Calculated properties

crystal  space group  system  theory  result
Sc2Ir3Al9(31-1)  C2/c, monoclinic  -  r2SCAN meta-GGA  vacuum work function 3.71 eV
Li8Zn2As2Se3  R-3m  (0001) surface  r²SCAN+rVV10  specific surface energy 0.43 J/m^2
BaSr2BiBr3  P4/mmm, tetragonal  -  HSE06 hybrid DFT  magnetization M 0.00 μB per atom
Ca2Rh2Sn  P4/mbm  -  r2SCAN meta-GGA  magnetization M 0.00 μB per atom
Sr2Rh2Zn  P-3m1, trigonal  -  r²SCAN+rVV10, with faces that a learned potential relaxed and DFT didn't  5 nm particle formation energy from slabs optimized with a machine learning potential rather than DFT -0.117 eV atom⁻¹
KGaSiTe4  P4/nbm, tetragonal  -  a learned potential, on slabs that it relaxed and DFT didn't  average surface energy of the equilibrium crystal shape from slabs relaxed with a machine-learned potential rather than DFT 0.27 J/m^2; Wulff area fraction of the main facet family from slabs relaxed with a machine-learning potential but not with DFT 43 %; Wulff shape flatness (MLIP-relaxed slabs, no DFT relaxation) 1; equilibrium crystal shape (ECS) elongation from MLFF-relaxed slabs without DFT relaxation 2.33; sphericity of the equilibrium crystal shape from slabs relaxed with a machine-learning potential rather than DFT 0.85
Sc4Zr2Ti3Al19  Pmmm  -  r2SCAN meta-GGA  mean atomic volume 17.0 Å³ per atom
CaMnSiH  P4/nmm, tetragonal  -  r2SCAN meta-GGA  calculated energy band gap 0.00 eV
Hf5TlB8Bi  P3m1, trigonal  -  DFT (PBEsol)  magnetization M 0.00 μB per atom
ullmannite-type IrSbSe  P213  -  r²SCAN+rVV10  mean atomic volume 19.9 Å³ per atom
K6Tl2TaNbO6F6  Amm2  -  r²SCAN+rVV10  ρ 4.98 g/cm³; decomposition energy ΔEd (compound minus competing phases) 26 meV atom⁻¹; energy of cohesion 4.89 eV atom⁻¹
AlAmN2  Fdd2, orthorhombic  -  r2SCAN meta-GGA  B0 131 GPa